DFT results

crystal; case; theory; remark; initial-state term of the Si 2p XPS chemical shift, measured from the mean peak position within the Si layer of the defect-free model [eV]; Si 2p final-state shift, referenced to the mean peak position in the interior of the pristine Si [eV]
Si4O5N2/Si(001); "Si atom (bonded to 1 H at 1.53 Å, 1 O at 1.64 Å and 2 Si at 2.35 to 2.38 Å; 2.2 Å from the defect's centre; 1.0 Å into the Si from the interface) at a regular Si-Si bond with added F (charge 0; spin moment 1 μB; 0.9 Å into the Si from the interface) in a stack"; PBEsol ΔSCF on HSE06 geometries; "atoms' shifts narrowly missed their lab check; one small model of the interface; a bond of the stack has broken; the frozen core made Si's shifts 12% too large in test molecules"; 0.60; 0.32
Si3N4/Si(001); "Si atom (bonded to 1 N at 1.78 Å and 3 Si at 2.36 to 2.55 Å; 2.5 Å from the defect's centre; 1.5 Å into the Si from the interface) at a Si vacancy (charge -1; spin moment 1 μB; 3.8 Å into the Si from the interface) in a stack"; PBEsol ΔSCF on HSE06 geometries; "atoms' shifts narrowly missed their lab check; one small model of the interface; atoms move off their sites; the frozen core made Si's shifts 12% too large in test molecules"; 0.06; 0.09